Simulation summary

formula & case & theory & remark & NQCC C_Q for ¹⁷O [MHz] \\
\hline
amorphous GaZnO_x (Ga/Zn = 2/1) & O atom (bonded to 2 Ga and 2 Zn; to 2 Ga and 1 Zn without the defect; 2.92 Å from the defect) at interstitial H (charge +1; as a hydroxyl; nearest metals Ga at 2.3 Å, Zn at 2.6 Å, Zn at 2.6 Å, Ga at 3.0 Å and Zn at 3.3 Å) & HSE06 on r2SCAN geometries & such values missed their lab check; a learned potential made the glass; the sign means little, as η is near 1 & -2.91 \\